DFT results

Calculations on the exchange reaction GaF3(g) + BH3(g) → GaHF2(g) + BH2F(g) with transition-state theory with Eckart tunneling on CCSD(T)//ωB97X-D3(BJ) (remark: not checked against measurements; in ωB97M-V at 300 °C it's limited by collisions, so only an upper bound; overstated, as the saddle lies below the reactants; its basis overbinds saddles with such heavy atoms, so the barrier is probably too low) yield a log10 of the rate constant in cm³ molecule⁻¹ s⁻¹ (100 °C, high-pressure limit) of -9.2, a log10 of the rate constant in cm³ molecule⁻¹ s⁻¹ (200 °C, high-pressure limit) of -9.2, a log10 of the rate constant in cm³ molecule⁻¹ s⁻¹ (300 °C, high-pressure limit) of -9.1 and a log10 of the rate constant in cm³ molecule⁻¹ s⁻¹ (400 °C, high-pressure limit) of -9.1. Calculations on the exchange reaction BCl3(g) + SiH2I2(g) → BCl2I(g) + SiH2ClI(g) with transition-state theory with Eckart tunneling on CCSD(T)//ωB97X-D3(BJ) (remark: not checked against measurements; its basis overbinds saddles with such heavy atoms, so the barrier is probably too low) yield a log10 of the rate constant in cm³ molecule⁻¹ s⁻¹ (100 °C, high-pressure limit) of -32.4, a log10 of the rate constant in cm³ molecule⁻¹ s⁻¹ (200 °C, high-pressure limit) of -28.7, a log10 of the rate constant in cm³ molecule⁻¹ s⁻¹ (300 °C, high-pressure limit) of -26.2 and a log10 of the rate constant in cm³ molecule⁻¹ s⁻¹ (400 °C, high-pressure limit) of -24.4.